According to r2SCAN+rVV10, an Al atom (in C4H10AlO; bonded to O and C, and to 2 O of the surface) of reacted AlMe2(OiPr) (split into C4H10AlO (on Hf and O) and CH3 (on Hf)) on clean m-HfO₂(001) (θ = 0.95 nm⁻²) (remark: the surface is metastable, as it has a lower form; other products may be lower) has a d(Al–O) of 1.81 Å, a d(Al–C) of 1.95 Å, a shortest Al–O bond length to the surface of 1.79 Å, a largest Al(adsorbate)–O(surface) bond distance of 1.81 Å and a height above the topmost non-hydrogen atom of the adsorbate-free surface of 1.1 Å.